Computed values

At the transition-state theory on rev-vdW-DF2//r2SCAN+rVV10 level, the reaction O-H* + Hf(NMe2)4 → O-Hf(NMe2)3* + HNMe2 (Hf(NMe2)4 = tetrakis(dimethylamido)hafnium) at a full inhibitor layer of methanesulfonic acid (bound by MeSO3H + OH* → CH3SO3* + H2O; 4.2 per nm²), less one molecule per cell, on amorphous HfO$_2$ film surface with an areal OH density of 6.7/nm² (lateral cell area 1.19 nm², under 10 Pa of gas) (remark: not checked against measurements; an unconfirmed saddle; one patch of a glass that a learned potential made; the reference layer relaxed to a lower form; the separated products may be too high; with estimated vibrations) shows a log10 of net reaction events per site per second at 150 °C, disregarding competing reactions of -6.3, a log10 of net reaction events per site per second at 250 °C, disregarding competing reactions of -6.5 and a log10 of net reaction events per site per second at 350 °C, disregarding competing reactions of -6.6.

According to r2SCAN, an oxygen vacancy in an Pt(111)/m-HfO$_2$(010)/Pt(111) electrode stack (2.1 Å from the outermost electrode layer at interface 2, site with 3 Hf + 1 Pt nearest neighbours, areal density 9.4×10¹³ cm⁻²) (remark: one site in one model) has a ΔN$_{Bader}$ of the electrode due to the defect (positive for electrons gained) of 0.85 and a d$_{min}$(Hf–Hf) across the vacancy of 3.24 Å.

According to r2SCAN-D4//ωB97X-D3(BJ), gaseous TiCp(OH)2⁻ (triplet, anion of: (cyclopentadienyl)dihydroxotitanium) (remark: the singlet is spin-contaminated, so the true gap may differ much; a ground state's spin is unsure) has an E$_{el}$(S = 0) − E$_{el}$(S = 1) of 0.10 eV.

At the detailed balance with unit sticking on RPBE//rev-vdW-DF2 level, AlH$_2$Cl on Al-terminated RuAl(100) (remark: the same calculation in rev-vdW-DF2 missed its lab check on binding energies) shows a log10 of the desorption rate constant in s⁻¹ at 200 °C of -2.3, a log10 of the desorption rate constant in s⁻¹ at 300 °C of 1.1 and a log10 of the desorption rate constant in s⁻¹ at 400 °C of 3.4.